Computed values

We ran r²SCAN+rVV10 on a bilayer of GaSe-type Ga2SSe (Se-Ga-Ga-S from the bottom) on ZrS2 with its upper layer shifted 7/12 of the cell's long diagonal from AbC CaaC stacking (notation read upward, anions as capital letters, coherently strained to a shared lattice, AbC-AbbA at 1/3) (remark: not checked against measurements) and found that its energy relative to AbC AbbA stacking is 16.45 meV per unit cell, its vdW gap d_vdW (atomic plane to atomic plane) is 3.255 angstrom and its electrostatic potential offset between vacuum plateaus (top minus bottom) is -151.3 mV. We ran r2SCAN on Nb_i in amorphous W4N (initially placed in the largest voids and relaxed, averaged over sites) (remark: a learned potential made the glass) and found that its Bader partial charge of niobium at rest, not at the saddle point is 1.20 e, its Bader volume of Nb at rest is 13.0 Å^3, its Nb magnetic moment at the energy minimum is 0 μB and its first-neighbour distance of the Nb atom at its local energy minimum is 2.24 angstrom. When a defect pair of a substitutional Li impurity at the Zn site and a substitutional Mg impurity at the Zn site in ZnO (charge 0, spin 1/2, about Cs symmetry, nucleus: Mg with 4 O at 1.93 to 1.97 Å, part of the defect, 3.28 Å from the atom with the most spin) is calculated with HSE06 (remark: the isotropic part lacks core polarization), the isotropic hyperfine constant a(²⁵Mg) is 0.18 MHz and the anisotropic ²⁵Mg hyperfine coupling constant b (A∥ = a + 2b) is -0.09 MHz. When the reaction C2* → 2 C* on Al/Co-terminated CoAl(110) precovered with 14.3 Al per nm² (0.91 nm² cell) is calculated with rev-vdW-DF2 (remark: not checked against measurements; an adsorbed state may be short-lived; the surface itself rearranges), the reaction energy at infinite separation of the adsorbed species is -0.75 eV. We ran r²SCAN+rVV10 on Si-doped monoclinic Hf0.75Zr0.25O2 (P21/c) with 3.12% of cation sites substituted (0 GPa, Hf23Zr8SiO64 quasirandom supercell, single configuration) (remark: not checked against measurements) and found that its calculated VBM–CBM gap (counting any defect levels) is 4.39 eV. We ran r²SCAN+rVV10 on ferroelectric orthorhombic (Pca2_1) Hf0.5Zr0.5O2(111) sandwiched between short-circuited Ir(111) electrodes (6 cation planes thick, ordered alloy, fcc Ir strained to fit the film, abrupt single-domain model, polarization counted from cubic fluorite, polarized from bottom to top, with one O vacancy just above cation plane 4 from the bottom (by its place in the cubic fluorite), on a site that is threefold in the bulk, one per 45 Å², neutral cell) (remark: not checked against measurements; includes a local reversal of the film's polarization; the defect may be spread over several sites; includes a change in the film far from the defect; includes a slide or shear of the stack) and found that its uncorrected E_vac relative to O2 at 0 K is 4.16 eV. When the ligand exchange reaction [Pd(C3H4N2)(H2O)3]²⁺ + C3H4N2 → [Pd(C3H4N2)2(H2O)2]²⁺ + H2O in water (ligand, in any protonation state: imidazole) is calculated with LC-ωPBE-D3(BJ)/SMD//B3LYP-D4 with no outer waters (remark: the same calculation in ωB97M-V/SMD missed its lab check; the method's mean absolute error on like measurements is 10.4 log units), the log10 of the association constant at 25 °C is 14.2. We ran r2SCAN on an O atom (bonded to 3 In and 1 Zn; 3.56 Å from the defect) at an O vacancy with one H 3.5 Å away (charge -1; as H on metal; the missing O was bonded to 1 In and 3 Zn; the metals nearest to the vacant site are In at 1.6 Å, Zn at 1.9 Å, Zn at 2.6 Å, Zn at 2.6 Å and Zn at 3.0 Å) in amorphous In-Zn oxide (In:Zn = 1:5) (remark: not checked against measurements; a learned potential made the glass; metals trap two of the electrons, and in HSE06 such forms are almost never as stable as charge +1; includes a lasting rearrangement of the glass; without the cell's charged background, about 0.2 eV higher per unit of positive charge; with the core hole its sign may differ) and found that its ΔEB(O 1s, initial state) with respect to the pristine-film O average is -0.23 eV and its initial-state ΔBE(O 1s) vs. the same atom without the defect is -0.38 eV. When an N atom (in H7N3Ta; bonded to 2 H and Ta; one of 2 alike) of the adsorbed product of the step N-H* + N-Ta(NH2)4* → (N)2Ta(NH2)3* + NH3 (earlier: TaCl5 binds at N-H and loses Cl as HCl, then NH3 replaces the grafted group's Cl with NH2, releasing HCl (four times)) on AlN(10-10), with one NH2 on each top Al and one H on each top N (coverage 1.08 per nm²) is calculated with r²SCAN ΔSCF on r²SCAN+rVV10 geometries (remark: not checked against measurements; one NH2 had gained or lost an atom beforehand, which the equation doesn't show; the product may have lower forms), the N 1s chemical shift referenced to the nitrogen atom bonded to 3 H in the free NH3 molecule is -3.15 eV, the initial-state contribution to the N 1s core-level shift relative to N bonded to 3 H in gas-phase NH3 is -0.52 eV and the screening contribution to the N 1s binding energy shift with respect to N bound to 3 H atoms in gaseous NH3 is -2.63 eV. When an ordered monolayer of the thiol C12H26S (R-SH → RS* + ½ H2, R = dodecyl) on adsorbate-free ZrN(100) (areal density 3.82 nm⁻², 2-molecule supercell) is calculated with rev-vdW-DF2, the number of gauche defects in the chains is 0 per cell, the mean number of surface anchoring bonds is 2 per molecule and the average S–Zr bond length (molecule–surface) is 2.74 angstrom. We ran r²SCAN+rVV10 on a free-standing (001) film of 6 cation layers cut from α-PbO2-type (Pbcn) TiO2 (indexed on a 4.5 × 5.5 × 4.9 Å cell, 2×1 cell, with 2 HF taken up on each face per 50 Å² cell) (remark: not checked against measurements) and found that its d_1,2 (cation layers numbered from the surface, mean of both surfaces) is 2.448 angstrom, its d_2,3 (cation layers numbered from the surface, mean of both surfaces) is 2.464 angstrom and its d_3,4 (cation layers numbered from the surface, mean of both surfaces) is 2.426 angstrom. We ran r²SCAN on HSE06 geometries on a defect pair of a substitutional Fe impurity at the Ga site and a substitutional Sn impurity at the Ga site in β-Ga2O3 (C2/m) (charge +1, spin 5/2, on the Ga site with 6 O at a mean 2.00 Å and the Ga site with 6 O at a mean 2.00 Å, about C1 symmetry, nucleus: O with 2 Ga at 1.84 to 1.94 Å and 1 Fe at 1.96 Å, 1.96 Å from the atom with the most spin) (remark: in a test radical the isotropic part was over 25% off the all-electron value) and found that its ¹⁷O hyperfine coupling (Axx + Ayy + Azz)/3 is -15.4 MHz and its electron–nuclear dipolar coupling constant T for ¹⁷O (A∥ = A_iso + 2T) is -2.52 MHz.